With DD-PBE0 on HSE06 geometries, we obtain for a substitutional Mo impurity at the Ge site in tetragonal germania (charge 0, spin 1, about D2h symmetry) a total spin population on the Ge atoms of 0.07 electrons, a total spin population on the Mo atoms of 1.57 electrons and a total spin population on the O atoms of 0.36 electrons.

With LAK on r2SCAN geometries, we obtain for a Ga atom (with a share of the trapped electrons; neighbours O at 1.92, 1.95 and 1.97 Å; H at 1.95 Å; nearest metal Ga at 2.48 Å; 1.46 Å from the defect) at an O vacancy holding one H (charge -1; as H on metal; the missing O was bonded to 3 Ga; nearest metals Ga at 1.5 Å, Ga at 1.8 Å, Ga at 2.2 Å, Ga at 3.3 Å and Ga at 3.4 Å) in amorphous-phase Ga₂O₃ (remark: such values missed their lab check; a learned potential made the glass; metals trap two of the electrons) a ⁷¹Ga quadrupolar coupling constant C_Q of -24.8 MHz and an asymmetry parameter of the nuclear quadrupole interaction of 0.44.

With PBE0-D3(BJ) on r2SCAN+rVV10 geometries, we obtain for the reaction Si-O + HBr → Si-Br + H-O of one molecule with one Si-O bond in Si₃₆O₇₅H₆ model of amorphous SiO₂ with a 1:6 OH-to-Si ratio (at one 1.61 Å bond picked as typical, with the attacked Si bonded to 4 O, and the leaving O to 2 Si at an angle of 156° to the bond) (remark: the same calculation in r2SCAN+rVV10 missed its lab check on reaction energies; the glass is a bond-switching model) an energy of the product minus that of the free molecule plus the empty glass of 1.00 eV.

With TASK on r2SCAN geometries, we obtain for CdTe (F-43m) with N on 1.56% of the Te sites (2.3×10²⁰ cm⁻³) (periodic array of neutral dopants, at the undoped r2SCAN+rVV10 lattice, no spin-orbit coupling) (remark: not checked against measurements) an Ω_cell × rms hole–dopant matrix element Mkk′ for k and k′ 0.42 Å⁻¹ apart at 0.12 eV from the band edge of 12 eV Å³.

Calculations on a Zn atom (neighbours O at 1.93, 1.98, 2.00 and 2.40 Å; H at 1.69 Å; nearest metal Ga at 2.92 Å; 1.69 Å from the defect) at interstitial H (charge -1; as H on metal; nearest metals Zn at 1.7 Å, In at 1.8 Å, Ga at 2.8 Å, In at 3.3 Å and In at 3.4 Å) in amorphous In-Ga-Zn-O (In:Ga:Zn = 4:1:1) with r2SCAN ΔSCF (remark: not checked against measurements; a learned potential made the glass; usually not the lowest form at this charge; without the cell's charged background, about 0.2 eV higher per unit of positive charge) yield a Zn 2p core-level binding energy shift relative to the Zn average in the defect-free film of 0.35 eV.

Calculations on an N atom (in C2H7GaNO; bonded to 2 C and Ga, and to Zn of the surface) of the adsorbed product of the step O-Ga(NMe2)2* + H2O → O-Ga(NMe2)(OH)* + HNMe2 (earlier: Ga(NMe2)3 monomer binds at O-H and loses NMe2 as HNMe2) on hydroxylated wurtzite ZnO(0001) surface with 5.6 OH per nm² in bridge sites (coverage 0.92 per nm²) with HSE06 ΔSCF on r2SCAN+rVV10 geometries (remark: its lab check passed, but had no case like this; the slab has an unscreened polarization field; the slab's own field lowers the top's lines by roughly 0.2 eV against the substrate's; the product may have lower forms) yield a binding energy Eb of the nitrogen 1s level with respect to the vacuum level of the surface without adsorbates (calibrated to one measured line) of 401.77 eV.

Calculations on a substitutional Al impurity at the Si site next to a substitutional B impurity at the C site in 4H-silicon carbide (No. 186) (4H polytype, charge +1, spin 1/2, on the hexagonal site of Si and the quasi-cubic site of C, about Cs symmetry, nucleus: Al with 3 C at 1.93 Å and 1 B at 2.38 Å, part of the defect, 2.38 Å from the atom with the most spin) with DFT-HSE06 (remark: this charge is never the stable one; probably depends on the cell's size) yield a ²⁷Al nuclear quadrupole coupling constant (NQCC) of 27.9 MHz, a nuclear quadrupole coupling asymmetry η of 0.02, an atomic spin population (Voronoi partitioning) of 0.000 electrons, an integrated s spin density inside the atomic PAW sphere of -0.001 electrons, a p-orbital spin population in the atom's PAW sphere of 0.001 electrons and a d-orbital spin population in the atom's PAW sphere of 0.003 electrons.

Calculations on a (100)-oriented hafnia surface (No. 29) (polar orthorhombic structure, axes b < c < a, 15.7 Å slab, cut between atomic planes 0.17 Å apart, with O outermost on both sides, reconstructed in a cell of 7.13 × 7.13 Å, on one of the slab's two faces, for the outermost O atom) with DFT-r2SCAN (remark: may depend on the slab's thickness; not fully relaxed) yield a Bader charge of -1.27 e and a closest O-Hf contact of 1.991 Å.